Calculated properties

pyrochlore Lu2Ti2O7 in Fd-3m, holes | HSE06 + SOC | Seebeck coefficient at 600 K (doping 1e+18 per cm³): 775 μV/K | Seebeck coefficient at 600 K (doping 1e+19 per cm³): 577 μV/K | Seebeck coefficient at 600 K (doping 1e+20 per cm³): 379 μV/K | Seebeck coefficient at 600 K (doping 1e+21 per cm³): 187 μV/K